Formula & Symmetry & Case & Functional & Remark & Result \\
\hline
Ta₂O₅ (amorphous, 4.7 surface OH per nm²) & - & N atom (in C8H20N2OTa; bonded to 2 C and Ta) of the adsorbed product of the step O-Ta(NtBu)(NEt2)2* + H2O → O-Ta(NtBu)(NEt2)(OH)* + HNEt2 (earlier: Ta(NtBu)(NEt2)3 binds at O-H and loses NEt2 as HNEt2), 0.79 nm⁻² coverage & r²SCAN on r²SCAN+rVV10 geometries & one small patch, and a learned potential made the glass; the surface is metastable, as it has a lower form; the product may have lower forms & atoms-in-molecules (AIM) charge on N in the ground state -1.26 e; final-state Bader charge of N, including the core-hole charge -1.18 e; adsorbate's uptake of Bader electrons in response to core ionisation (overstates the charge transfer) 0.13 \\
Si₃N₄(0001) (β phase, NH₂: 6.0 nm⁻², NH: 6.0 nm⁻²) & - & O atom (in a molecule with no bond to the surface; bonded to C and Hf; O-C 1.43 Å, O-Hf 1.94 Å; one of 3 alike) of intact adsorbed Hf(OtBu)4, 0.67 nm⁻² coverage & r²SCAN on r²SCAN+rVV10 geometries & - & atoms-in-molecules (AIM) charge on O in the ground state -1.22 e; final-state Bader charge of O, including the core-hole charge -0.71 e; adsorbate's uptake of Bader electrons in response to core ionisation (overstates the charge transfer) 0.05 \\
gallium nitride & - & iridium on the gallium site, charge 0, spin 1, about Cs symmetry, nucleus: Ga with 4 N at 1.93 to 1.95 Å, 3.15 Å from the atom with the most spin, mean of 2 alike & r²SCAN on HSE06 geometries & - & ⁶⁹Ga quadrupole coupling constant -5.67 MHz; net spin within the atom's Voronoi cell 0.017 electrons \\
zinc-blende GaSb & F-43m & Ni on Ga's site, net spin 2 μB at charge -1 and 1 μB at charge -2 & HSE06 & such values missed their lab check & emission FWHM at 0 K for hole capture in charge state -2 0.09 eV \\
a-Ga-Zn-O (cation ratio Ga:Zn = 2:1) & - & Ga atom (bonded to 4 O; 3.57 Å from the defect) at an O vacancy holding two H (charge +2; as one H on metal and a hydroxyl; the missing O was bonded to 2 Ga and 2 Zn; nearest metals Ga at 1.7 Å, Ga at 2.3 Å, Zn at 2.4 Å, Zn at 2.5 Å and Ga at 3.5 Å) & HSE06 on r²SCAN geometries & such values missed their lab check; a learned potential made the glass & ⁷¹Ga QCC (C_Q) -19.9 MHz \\
a-In-Ga-O (cation ratio In:Ga = 2:1) & - & O atom (bonded to 4 In; 2.69 Å from the defect) at interstitial H (charge -1; as a hydroxyl; nearest metals In at 2.5 Å, In at 2.7 Å, In at 2.7 Å, In at 2.7 Å and In at 2.8 Å) & r2SCAN & not checked against measurements; a learned potential made the glass; metals trap two of the electrons, and in HSE06 such forms are almost never as stable as charge +1; includes a lasting rearrangement of the glass; without the cell's charged background, about 0.2 eV higher per unit of positive charge; with the core hole its sign may differ & initial-state contribution to the O 1s binding energy shift from the average over O atoms in the defect-free film -0.51 eV; initial-state O 1s core-level shift (CLS) from the same atom's binding energy in the pristine structure -0.37 eV \\
anatase TiO2 with 1 Bi for Ti and 1 F for O in 16 formula units & - & lowest arrangement found, stress-free, space group Pm, the ideal anatase cell's axes a ≤ b, single domain at 0 K and fixed strain & PBEsol & the same calculation in r2SCAN+rVV10 missed its lab check; functionals give different space groups; the cell is polar, so this may be a frozen ferroelectric's response & large-signal permittivity along a over ±1 MV/cm 59.8; ΔP_a at E = 1 MV/cm (stiffer polarity) 5.14 μC/cm²; W_st (1 MV/cm, E ∥ a, stiffer sense) 2.53 J/cm³; induced polarization along the a axis at 1 MV/cm for the softer field polarity 5.27 μC/cm²; stored energy density ∫E dP from 0 to 1 MV/cm along a, in the softer sense 2.62 J/cm³ \\
gas-phase ligand exchange Ir(CH2CHCHCH2)Cp + AlCl3 → Ir(CH2CHCHCH2)Cl + AlCpCl2 & - & - & ωB97M-V//ωB97X-D3(BJ) & not checked against measurements & 298 K reaction enthalpy 165.2 kJ mol⁻¹; molar Gibbs energy change on reaction at 100 °C and a pressure of 1 bar 150.6 kJ mol⁻¹; molar Gibbs energy change on reaction at 200 °C and a pressure of 1 bar 147.1 kJ mol⁻¹; molar Gibbs energy change on reaction at 300 °C and a pressure of 1 bar 143.6 kJ mol⁻¹; molar Gibbs energy change on reaction at 400 °C and a pressure of 1 bar 140.3 kJ mol⁻¹ \\
reaction Ru(PhEt)(chd)* → Ru(chd)* + PhEt* on Ru(10-15) precovered with 5.9 O per nm² & - & 1.69 nm² cell, PhEt: ethylbenzene, chd: 1,3-cyclohexadiene & harmonic transition-state theory on r²SCAN+rVV10//rev-vdW-DF2 & the same calculation in rev-vdW-DF2 missed its lab check on clean surfaces' barriers; the layer rearranges into a higher form than its reference, and a lower one may exist; the search may have missed a lower arrangement of the layer; may be too fast, as any rise to the separated fragments isn't counted & log10(reaction probability per collision from the gas) at 300 °C, site blocking by the layer ignored 0.0 \\
Re_1 on Cu(111) & - & - & RPBE & the same calculation in r2SCAN+rVV10 missed its lab check on metal adatoms & adsorption energy relative to the free atom (negative = bound) -2.284 eV \\
O₃(ads) on Rh(211) at a preadsorbed hfac coverage of 1.7 nm⁻² & - & 1.78 nm² cell, hfac: hexafluoroacetylacetonate & rev-vdW-DF2 & it may split as it lands; the layer has a lower arrangement that the search missed; the search may have missed a lower arrangement of the layer & Bader net charge Q_ads -0.63 e; work-function difference between the surface with and without the adsorbate 0.12 eV; highest-frequency harmonic mode of the adsorbate 803 cm⁻¹ \\
gaseous Ta(NEt)Br3 & - & name: tribromo(ethylimido)tantalum & binary-encounter-Bethe (BEB) theory on G0W0 levels//ωB97X-D3(BJ) & not checked against measurements & total ionization cross section at an incident electron energy of 10 eV 0.0350 Å²; total ionization cross section at an incident electron energy of 12 eV 1.03 Å²; total ionization cross section at an incident electron energy of 15 eV 4.87 Å²; total ionization cross section at an incident electron energy of 20 eV 11.1 Å²; total ionization cross section at an incident electron energy of 30 eV 18.9 Å²; total ionization cross section at an incident electron energy of 50 eV 24.5 Å² \\
tantalum diboride & #191 & bismuth on the tantalum site & r2SCAN & - & QTAIM atomic charge q(Bi) 1.16 e; magnetic moment on the Bi atom 0 μ_B; trace of the relaxation volume tensor 11.6 Å3; closest Bi-B contact 2.52 Å; closest Bi-Ta contact 3.13 Å \\
non-crystalline In–Ga–Zn oxide with [In]:[Ga]:[Zn] = 3:2:1 & - & O atom (bonded to 3 In and 1 Zn; 3.87 Å from the defect) at an O vacancy holding one H (charge -1; as H on metal; the missing O was bonded to 2 In, 1 Ga and 1 Zn; nearest metals Ga at 1.6 Å, In at 2.1 Å, In at 2.2 Å, Zn at 2.9 Å and Zn at 3.0 Å) & LAK on r²SCAN geometries & such values missed their lab check; a learned potential made the glass; it may ionize in a larger cell; metals trap two of the electrons, and in HSE06 such forms are almost never as stable as charge +1 & ¹⁷O C_Q 4.92 MHz \\
amorphous In-Ga-Zn oxide (In:Ga:Zn = 2:1:1) & - & O atom (bonded to 3 In and 1 Ga; 3.38 Å from the defect) at an O vacancy holding one H (charge +1; as H on metal; the missing O was bonded to 1 In, 2 Ga and 1 Zn; nearest metals Ga at 1.8 Å, Zn at 1.8 Å, In at 2.2 Å, Ga at 2.9 Å and In at 3.7 Å) & r2SCAN & not checked against measurements; a learned potential made the glass; without the cell's charged background, about 0.2 eV higher per unit of positive charge; with the core hole its sign may differ & initial-state contribution to the O 1s binding energy shift from the average over O atoms in the defect-free film 0.01 eV; initial-state O 1s core-level shift (CLS) from the same atom's binding energy in the pristine structure -0.15 eV \\
aqueous SiH₂(GeH₃)-GeH₃ + NH₂O⁻ reaction (Si–Ge cleavage, SiGe cluster model) & - & extra explicit waters: 3, etchant: 1 M, mechanism: associative & r²SCAN-D4/SMD//B3LYP-D4 & this method missed its lab check; no saddle was found, so a constrained structure stands in for it; in ωB97M-V/SMD it lies below a neighboring minimum, so is no barrier from that side & free energy of the second transition state (Si–Ge bond breaking) relative to the isolated reactants at 25 °C 22.4 kJ mol⁻¹ \\
amorphous In-Ga-Zn oxide (In:Ga:Zn = 5:1:3) & - & O atom (neighbours Ga at 1.87 Å (which has 4 O), Zn at 1.96 Å (4 O), Zn at 2.04 Å (5 O), Zn at 2.08 Å (4 O)), defect-free, quenched sample 5, 1 eV broadening, energy scale calibrated to ZnO's measured peak & r²SCAN with a full core hole & not checked against measurements; a learned potential made the glass & oxygen K-edge photoabsorption cross section at peak 1 of 2 1.66 Mb; oxygen K-edge photoabsorption cross section at peak 2 of 2 0.45 Mb \\
monoclinic zirconia & #14 & carbon interstitial defect, spin-polarized, total moment 1 μB at charge state +3 and 0 μB at charge state +2, not the lowest-energy structure but a metastable one at charge state +2 & HISS & one charge is never the lowest (negative U); such values missed their lab check & energy released on relaxing charge state +3 from the equilibrium geometry of charge state +2 to its own 1.99 eV; mean number of phonons emitted (Huang–Rhys factor) on relaxing in charge state +3 from the charge +2 geometry 42; 1D effective phonon energy ħΩ, charge +3, +3/+2 CCD 44 meV; energy released on relaxing charge state +2 from the equilibrium geometry of charge state +3 to its own 1.90 eV; mean number of phonons emitted (Huang–Rhys factor) on relaxing in charge state +2 from the charge +3 geometry 36; 1D effective phonon energy ħΩ, charge +2, +3/+2 CCD 49 meV \\
polar orthorhombic (Pca21) HfO2 with La on 6.25% of the cation sites and H on 3.12% of the anion sites & - & stress-free, one quasi-random Hf30La2O62H2 cell, single domain, axis 1 the long one and 3 along the polarization as counted from fluorite & HSE06 & not checked against measurements & elastic constant C11 342 GPa; elastic constant C22 392 GPa; elastic constant C33 385 GPa; elastic constant C23 129 GPa; elastic constant C13 98 GPa; elastic constant C12 134 GPa \\
bixbyite In2O3 & Ia-3 & vacancy of In next to a vacancy of O, on the In site with 6 O neighbours at a mean 2.19 Å, net spin 2 μB at charge +3 and 1 μB at charge +2 & r2SCAN & the same atoms are lower as another defect; one charge would lose its carrier to a band; the host also self-traps holes; such barriers missed their lab check, and real ones can be far lower & hole capture barrier E_b (classical, CCD, initial charge state q = +2) 0.34 eV \\
solid Fe(C5F5)(C5H5) (C5F5 has SMILES Fc1c(F)c(F)[c-](F)c1F) & - & molecular crystal, space group P21/m, 2 formula units per primitive cell & r²SCAN-D4//rev-vdW-DF2 & the same calculation in rev-vdW-DF2 missed its lab check on differences between like compounds & sublimation energy at 0 K without ZPE 74.3 kJ mol⁻¹; molar enthalpy of sublimation at T = 298 K 69.1 kJ mol⁻¹; D4 dispersion contribution to the static sublimation energy 43.0 kJ mol⁻¹ \\
copper dialuminide & #140 & self-supporting film (orientation (100), thickness 0.8 nm), [010] transport at 300 K, 8-atomic-layer slab with two Al-terminated surfaces, each cleaved 1.09 Å above the underlying Al layer, top side carrying an ordered N adlayer of 3.5 × 10¹⁴ atoms/cm² & PBEsol on rescaled r²SCAN geometries & not checked against measurements; partly reconstructed from the ideal cut & width-normalised Sharvin conductance G_Sh/W 5.52 G₀/nm; conductance per unit cross-section in the ballistic limit 0.534 ×10¹⁵ S/m²; per-area ballistic conductance ratio (G/A)/(G/A)_bulk 0.560; relative conductivity σ/σ_bulk (constant-τ approximation, same τ for both) 0.312; G_bal/G_bal,clean along the same crystal direction 0.702 \\
Al(CH3CH(CH2)CH3)3 adsorbed on Al/Sc-terminated Al3Sc(111) precovered with 5.4 I per nm² & - & 2.03 nm² surface supercell & r²SCAN+rVV10//rev-vdW-DF2 & the same calculation in rev-vdW-DF2 missed its lab check on clean surfaces; it binds differently on the clean surface & adsorption energy relative to that on the clean surface (positive = destabilized) 0.78 eV \\
hydroxylated monoclinic HfO2(001), with 7.6 bridging OH per nm² & - & Cl atom (bonded to Mo, and to Hf of the surface; accepting an H bond from O) of intact adsorbed MoO2Cl2, coverage 0.95 per nm² & r²SCAN+rVV10 & - & Cl-Mo bond distance 2.61 Å; Cl–Hf(surf) bond length 2.93 Å; H···A hydrogen-bond length (accepted from O) 2.25 Å; perpendicular height above the outermost heavy atom of the adsorbate-free substrate 1.5 Å \\
hydroxylated β-Ga₂O₃(010) at a terminal OH coverage of 5.8 nm⁻² and a bridging OH coverage of 5.8 nm⁻² & - & surface O atom (bonded to H and Ga, and to Ga of the adsorbate; donating an H bond to O; 0.5 Å below the adsorbate-free surface's top heavy atom; one of 2 alike) beside the adsorbed product of the step O-H* + O-GaMe2* → (O)2GaMe* + CH4 (earlier: GaMe3 binds at O-H and loses Me as CH4), 0.73 nm⁻² coverage & HSE06 ΔSCF on r²SCAN+rVV10 geometries & its lab check passed, but had no case like this; the product may have lower forms & O 1s BE (vs. E_vac of the adsorbate-free surface, one-point calibration to experiment) 536.42 eV; ΔE_B(O 1s) relative to the substrate line 0.67 eV \\
interstitial H in a stack of amorphous ZrO₂ between TiN(001) electrodes with 5.2 extra O per nm² & - & depth in electrode 2.7 Å (from interface 1), sheet density 8.6×10¹³ cm⁻² & HSE06 & one site in one model; only its sign was checked against measurements & shift in electron barrier height (positive if the EWF increases) -0.05 eV \\
the aqueous oxidation of the Zn-S bond of Zn(OH)(H2O)2-SH (a cluster model of ZnS) by Br2 & - & 3 further explicit waters, etchant at 1 mol/L, multistep oxidation & ωB97M-V/SMD//B3LYP-D4 & this method missed its lab check; includes the metal's uptake of water; the metal may hold too few waters & G_rel of the reactant complex (RC) at 25 °C, with the infinitely separated reactants set to zero 10.6 kJ mol⁻¹; G_rel of the 1st TS (forming S–Br bond, 25 °C, zero at separated reactants) 14.8 kJ mol⁻¹; relative free energy of intermediate 1 from the separated reactants, bond intact and no new group except water on the metal, 25 °C -19.2 kJ mol⁻¹; second-intermediate Gibbs free energy relative to the reactant asymptote, with the bond whole and no new group other than water on the metal after the oxidant has split, 25 °C -140.4 kJ mol⁻¹; Gibbs energy of the third intermediate relative to the separated reactants (with the bond whole and a new group other than water on the metal after the oxidant has split, 25 °C) -164.2 kJ/mol; Gibbs free energy change at 25 °C on going from the separated reactants to transition state 4 (breaking of the Zn-S bond) -114.3 kJ mol⁻¹ \\
α-alumina & - & cobalt on the aluminum site, charge -2, spin 1, about C3 symmetry, nucleus: Al with 6 O at 1.78 to 2.00 Å, 3.56 Å from the atom with the most spin, mean of 3 alike & HSE06 & the isotropic part lacks core polarization & ²⁷Al Fermi contact coupling A_iso 0.75 MHz; axial part b of the aluminum-27 hyperfine interaction (A∥ = A_iso + 2b) 0.42 MHz \\
Au on Si's site near the interface of SiO2 on Si0.75Ge0.25(001) strained to Si & - & Si₀.₇₅Ge₀.₂₅ side of interface 1, d = 3.6 Å & TASK & one site in one model & (0/-1) charge transition level above the VBM of Si₀.₇₅Ge₀.₂₅ 0.01 eV \\
the aqueous cleavage of the Si-Ge bond of Si(GeH3)(OH)2-GeH3 (a cluster model of SiGe) by F⁻ & - & no further explicit waters, etchant at 1 mol/L, associative path & r²SCAN-D4/SMD//B3LYP-D4 & this method missed its lab check; with so few waters the separated reactants lie too high, so the etchant seems too reactive & G_rel of the reactant complex (RC) at 25 °C, with the infinitely separated reactants set to zero -51.5 kJ mol⁻¹; G_rel of the 1st TS (forming Si–F bond, 25 °C, zero at separated reactants) -27.7 kJ mol⁻¹; relative Gibbs energy of intermediate 1 (adduct, 25 °C, separated reactants = 0) -66.2 kJ mol⁻¹; relative Gibbs energy ΔG of INT2 (bond cleaved, incoming group bound to the central atom, 25 °C, separated reactants as zero) -83.2 kJ mol⁻¹; free energy of the H-transfer transition state TS3 relative to the isolated reactants at 25 °C -78.9 kJ mol⁻¹; Gibbs free energy change from the separated reactants to the product complex at 25 °C -132.6 kJ mol⁻¹ \\
reaction HfH(cyclo[CCHCHCHCH])(Cp)* → Hf(cyclo[CCHCHCHCH])(Cp)* + H* on Hf/N-terminated HfN(100) & - & - & harmonic transition-state theory on r²SCAN+rVV10//rev-vdW-DF2 & the same calculation in rev-vdW-DF2 missed its lab check on barriers & log10 of the forward rate coefficient in s⁻¹ at 200 °C 1.0; log10 of the forward rate coefficient in s⁻¹ at 300 °C 3.2; log10 of the forward rate coefficient in s⁻¹ at 400 °C 4.7; log10(k_rev/s⁻¹) at 300 °C, per site at unit coverages 6.9 \\
a-In-Zn-O (cation ratio In:Zn = 1:5) & - & Zn atom (bonded to 4 O; 3.70 Å from the defect) at an O vacancy (charge +2; the missing O was bonded to 2 In and 2 Zn; nearest metals Zn at 2.0 Å, In at 2.4 Å, Zn at 2.6 Å, In at 2.9 Å and Zn at 3.3 Å) & HSE06 on r²SCAN geometries & such values missed their lab check; a learned potential made the glass & ⁶⁷Zn quadrupolar coupling constant C_Q -12.6 MHz \\